DFT results

Compound & Space group & System & Method & Remark & Substitution energy [eV] \\
\hline
ordered Fe$_{3}$Sn$_{0.5}$Si$_{0.5}$ & P4/mmm & Sb-for-Sn substitution (Sb$_\text{Sn}$), site fraction 1/4 & MACE-MPA-0 (machine-learned potential) & - & 0.1 \\
Ag$_{2}$Rb$_{2}$GeS$_{4}$ & C2/c & Cd-for-Ag substitution (Cd$_\text{Ag}$) (site 1 of 2), site fraction 1/8 & DFT (LDA) & doubtful: it includes the strain energy of another functional's geometry & 0.5 \\